DFT results

SrFe2N3 (Cmc2_1, orthorhombic) / DFT-r2SCAN / largest atomic moment 2.64 μB / magnetisation 0.00 T / size of the spin polarisation at Fermi level 0.0 % / lead of parallel spins over the best other order -355.8 meV per magnetic atom
Na2Bi2Al3F17 (C2/m, monoclinic) / DFT-HSE06 / calculated least direct gap 6.02 eV
RbMgRhI6 (Imma) / r2SCAN+rVV10 / formation energy -0.79 eV/atom
Co4Fe3Cr5S16 (P2) / DFT-r2SCAN / net magnetic moment 0.43 μB/atom